LAK + Boltzmann transport with a constant mean free path run on In4Rb (space group I4/mmm, #139), r2SCAN structure (remark: not checked against measurements) finished: transverse orbital magnetoresistance Δρ/ρ (averaged over three axes, with field times mean free path at 100 T nm) = 3.3 %, transverse orbital magnetoresistance Δρ/ρ (averaged over three axes, with field times mean free path at 1000 T nm) = 82 %, longitudinal orbital magnetoresistance Δρ/ρ (averaged over three axes, with field times mean free path at 100 T nm) = 1.2 %, longitudinal orbital magnetoresistance Δρ/ρ (averaged over three axes, with field times mean free path at 1000 T nm) = 18 %
r²SCAN+rVV10//rev-vdW-DF2 run on Mo2N(001) slab (β phase, Mo/N termination) with NH adsorbed (remark: the same calculation in rev-vdW-DF2 missed its lab check) finished: formation energy (against NH3(g) and H2(g)) = -0.77 eV